Calculated properties

Crystal, Symmetry, Functional, Result
V₉NiO₁₅, "P1̄, no. 2", r2SCAN+U, elastic constant (C24) 3.3 GPa; elastic constant (C25) 1.4 GPa; elastic constant (C26) -4.9 GPa; elastic constant (C34) -1.1 GPa; elastic constant (C35) 1.8 GPa; elastic constant (C36) 7.6 GPa
Bi₂SrBa₂, "Cmc2₁, no. 36", r2SCAN+rVV10, elastic constant (C11) 49.9 GPa; elastic constant (C12) 20.7 GPa; elastic constant (C13) 20.0 GPa; elastic constant (C22) 40.5 GPa; elastic constant (C23) 17.4 GPa; elastic constant (C33) 15.9 GPa
BeZn₃S₄, "P4̄3m, no. 215", r2SCAN meta-GGA, elastic constant (C11) 119 GPa; elastic constant (C12) 64.9 GPa; elastic constant (C44) 56.1 GPa
SnLaS, "P4/nmm, no. 129", r2SCAN+rVV10, elastic constant (C11) 132 GPa; elastic constant (C12) 64.8 GPa; elastic constant (C13) 31.5 GPa; elastic constant (C33) 123 GPa; elastic constant (C44) 29.2 GPa; elastic constant (C66) 69.0 GPa
GaBO3, Pnma, r2SCAN meta-GGA, elastic constant (C44) 128 GPa; elastic constant (C55) 101 GPa; elastic constant (C66) 83.6 GPa
Sc3AgGa5, P-62m, r2SCAN meta-GGA, elastic constant (C11) 142 GPa; elastic constant (C12) 72.3 GPa; elastic constant (C13) 62.5 GPa; elastic constant (C33) 162 GPa; elastic constant (C44) 76.8 GPa
PtPdSe₄, "P2/m, no. 10", r2SCAN+rVV10, elastic constant (C11) 42.3 GPa; elastic constant (C12) 37.5 GPa; elastic constant (C13) 36.4 GPa; elastic constant (C22) 171 GPa; elastic constant (C23) 57.6 GPa; elastic constant (C33) 166 GPa
KC₂O₂N₅, "P1̄, no. 2", r2SCAN meta-GGA, elastic constant (C11) 24.2 GPa; elastic constant (C12) 14.1 GPa; elastic constant (C13) 11.2 GPa; elastic constant (C22) 37.6 GPa; elastic constant (C23) 11.1 GPa; elastic constant (C33) 38.0 GPa